Calculated properties

Within EV93, V₃Ir₂ (P4/mmm) is found to have a density of states within about 0.2 eV of the Fermi level of 0.977 states/eV per atom.
Co4Pd3 (R-3m) was studied in DFT-PBEsol, where its density of states within about 0.2 eV of the Fermi level equals 0.947 states/eV per atom, its spin polarisation near the Fermi level equals -59.33 % and its largest spin moment on one atom equals 1.852 μB.
TaV₃Pt₄ (Pmm2) was studied in rSCAN, where its density of states within about 0.2 eV of the Fermi level equals 0.692 states/eV per atom.
Within SG4, TiNi₆Bi (P4/mmm) is found to have a density of states within about 0.2 eV of the Fermi level of 0.531 states/eV per atom.
RuPt4NiAl4 (Amm2) was studied in BEEF-vdW, where its density of states within about 0.2 eV of the Fermi level equals 0.511 states/eV per atom, its spin polarisation near the Fermi level equals 2.57 % and its largest spin moment on one atom equals 0.358 μB.
Nb₂WCo₄Pt (Pmmm) was studied in DFT-r2SCAN, where its density of states within about 0.2 eV of the Fermi level equals 0.740 states/eV per atom.
Hf₃InP (Cmcm) (+0.8% uniaxial strain along [010]) was studied in HISS, where its density of states within about 0.2 eV of the Fermi level equals 0.497 states/eV per atom.
Cs2CrClBr5 (I4mm) was studied in DFT-r2SCAN, where its density of states within about 0.2 eV of the Fermi level equals 0.946 states/eV per atom, its spin polarisation near the Fermi level equals 57.02 % and its largest spin moment on one atom equals 2.836 μB.